DFT results

PBEsol on HSE06 geometries gives a Mo_Al center in 2H-aluminum nitride (charge -1, spin 2, about C1 symmetry, nucleus: N with 3 Al at 1.86 Å and 1 Mo at 2.12 Å, 2.12 Å from the atom with the most spin) an isotropic hyperfine parameter A_iso of ¹⁴N of -1.58 MHz, an axial part b of the ¹⁴N hyperfine interaction (A∥ = a_iso + 2b) of -0.73 MHz, a quadrupolar coupling constant CQ for nitrogen-14 of 0.74 MHz and a spin density integrated over the atom's Voronoi cell of 0.137 electrons.